Calculated properties

| crystal | symmetry | theory | enthalpy of formation [eV/atom] |
|---|---|---|---|
| ScFe6Al6 | Immm | r2SCAN | -0.34 |